First-principles data

compound	space group	theory	remark	magnetic moment [μB/atom]
CaZn<sub>11</sub> intermetallic	No. 141	r2SCAN	-	0.00
Nb<sub>2</sub>Te (niobium telluride)	No. 11	r2SCAN+D4	-	0.00
YIn8Ga16Al7O48	C2	r2SCANh	-	0.00
Mg3 N3 O1 P1	No. 31	r2SCAN+rVV10	-	0.00
Lu<sub>2</sub>NiAg intermetallic	No. 123	r2SCAN	-	0.00
SrAl<sub>2</sub>As<sub>2</sub> (strontium aluminum arsenide)	No. 194	r2SCAN	-	0.00
paramontroseite VO<sub>2</sub>	-	HSE06	-	0.33
Tm<sub>3</sub>S<sub>2</sub> (thulium sulfide)	No. 166	r2SCAN	4f moments left out	0.16
Ta<sub>2</sub>Nb<sub>3</sub>Mo<sub>2</sub> intermetallic	No. 139	r2SCAN	-	0.00
NaAg<sub>2</sub>CuTe<sub>2</sub> (sodium silver copper telluride)	No. 12	r2SCAN	-	0.00
K3VO4	I-42m	HSE06	-	0.00
CaCu<sub>3</sub>V<sub>4</sub>O<sub>12</sub> (calcium copper vanadium oxide)	No. 148	r2SCAN+U	-	0.05